With GGA-PBEsol, we obtain for ZnEr2BaO5 (Pnma) an electronic permittivity of 4.60. With r2SCAN+rVV10 with independent particles and G0W0's gap, we obtain for orthorhombic germanium selenide (using the r2SCAN-rVV10 relaxed structure) an electronic permittivity of 11.9.